{"compound": "wurtzite AlN", "space_group": "P63mc", "system": "Pd on Al's site, charge +2, spin 1/2, about Cs symmetry, nucleus: N with 3 Al at 1.94 to 1.96 Å and 1 Pd at 1.96 Å, 1.96 Å from the atom with the most spin", "method": "PBEsol on HSE06 geometries", "¹⁴N isotropic hyperfine coupling constant [MHz]": 0.71, "¹⁴N anisotropic hyperfine constant b (A∥ = a + 2b) [MHz]": 3.70, "¹⁴N nuclear quadrupole coupling constant [MHz]": 4.98, "N↑ − N↓ in the atom's Voronoi cell [electrons]": 0.065}
{"compound": "GaN", "system": "substitutional Mn on the Ga site neighboring substitutional Zn on the Ga site, charge +1, spin 1, about Cs symmetry, nucleus: N with 1 Mn at 1.75 Å, 2 Ga at 2.02 Å and 1 Zn at 2.18 Å, 1.75 Å from the atom with the most spin", "method": "HSE06", "¹⁴N isotropic hyperfine coupling constant [MHz]": -3.23, "¹⁴N anisotropic hyperfine constant b (A∥ = a + 2b) [MHz]": -2.53, "¹⁴N nuclear quadrupole coupling constant [MHz]": 1.27, "EFG asymmetry parameter η": 0.32, "N↑ − N↓ in the atom's Voronoi cell [electrons]": -0.068, "net s-electron spin within the atom's projector augmented-wave sphere [electrons]": -0.004}
{"compound": "sinoite (Si2N2O)", "system": "substitutional Al on the Si site neighboring substitutional P on the Si site, charge -1, spin 1/2, about C1 symmetry, nucleus: N with 2 Si at 1.69 to 1.70 Å and 1 P at 1.89 Å, 1.89 Å from the atom with the most spin", "method": "DD-PBE0 on HSE06 geometries", "remark": "this charge is never the stable one", "¹⁴N isotropic hyperfine coupling constant [MHz]": 96.6, "¹⁴N anisotropic hyperfine constant b (A∥ = a + 2b) [MHz]": 10.3, "¹⁴N nuclear quadrupole coupling constant [MHz]": -2.48, "N↑ − N↓ in the atom's Voronoi cell [electrons]": 0.226}
{"compound": "beta-Si3N4", "system": "Ag interstitial, charge 0, spin 1/2, about C3h symmetry, nucleus: N with 3 Si at 1.73 to 1.74 Å, 5.42 Å from the atom with the most spin, mean of 6 alike", "method": "r2SCAN on HSE06 geometries", "remark": "in a test radical the isotropic part was over 25% off the all-electron value", "¹⁴N isotropic hyperfine coupling constant [MHz]": 1.94, "¹⁴N anisotropic hyperfine constant b (A∥ = a + 2b) [MHz]": 0.10}
{"compound": "monoclinic HfO2", "space_group": "P2_1/c, #14", "system": "substitutional N on the O site neighboring substitutional Ta on the Hf site, charge -1, spin 1/2, on the O site with 4 Hf at a mean 2.20 Å, about C1 symmetry, nucleus: N with 3 Hf at 2.11 to 2.16 Å and 1 Ta at 2.12 Å, part of the defect, 2.12 Å from the atom with the most spin", "method": "DD-PBE0 on HSE06 geometries", "¹⁴N isotropic hyperfine coupling constant [MHz]": -1.95, "¹⁴N anisotropic hyperfine constant b (A∥ = a + 2b) [MHz]": 1.28, "¹⁴N nuclear quadrupole coupling constant [MHz]": -0.72, "N↑ − N↓ in the atom's Voronoi cell [electrons]": 0.028}
{"compound": "BN", "space_group": "F-43m, #216", "system": "substitutional Si on the B site neighboring a vacant B site, charge +1, spin 3/2, about Cs symmetry, nucleus: N with 2 B at 1.52 Å and 1 Si at 1.65 Å, 2.6 Å from the atom with the most spin", "method": "PBEsol on HSE06 geometries", "¹⁴N isotropic hyperfine coupling constant [MHz]": 15.3, "¹⁴N anisotropic hyperfine constant b (A∥ = a + 2b) [MHz]": 5.14, "¹⁴N nuclear quadrupole coupling constant [MHz]": -0.71, "N↑ − N↓ in the atom's Voronoi cell [electrons]": 0.316}
{"compound": "bixbyite Y2O3", "system": "substitutional Hf on the Y site neighboring substitutional N on the O site, charge +1, spin 1/2, on the Y site with 6 O at a mean 2.28 Å, about C1 symmetry, nucleus: N with 1 Hf at 2.14 Å and 3 Y at 2.40 to 2.50 Å, part of the defect and with the most spin", "method": "HSE06", "¹⁴N isotropic hyperfine coupling constant [MHz]": 16.4, "¹⁴N anisotropic hyperfine constant b (A∥ = a + 2b) [MHz]": 36.1, "¹⁴N nuclear quadrupole coupling constant [MHz]": 6.12, "EFG asymmetry parameter η": 0.15, "N↑ − N↓ in the atom's Voronoi cell [electrons]": 0.853, "net s-electron spin within the atom's projector augmented-wave sphere [electrons]": 0.016}